Simulation summary

Q: What does ωB97M-V/SMD//B3LYP-D4 give for aqueous [PH(O)2-F]⁻ (reactant state, dash marks the bond to be attacked)?
A: The P-F WBO (bond to leaving group) is 0.55, the IAO partial charge of the central P is 1.99 e, the leaving F atom charge (IAO) is -0.58 e, the orbital energy of the HOMO is -10.501 eV and the E_LUMO (possibly a diffuse state) is 1.275 eV.